Calculated properties

Sc2LiSbO6 (Pmn21) | r²SCAN | magnetic moment: 0.0 μ_B/atom
K2SiP2 (Ibam) | LAK | magnetic moment: 0.0 μ_B/atom
Er2Ba2Se3S2 (Cmc21) | PBE (remark: 4f moments left out) | magnetic moment: 0.0 μ_B/atom
LuLiSiSe4 (Pmn21) | r2SCAN+rVV10 | magnetic moment: 0.0 μ_B/atom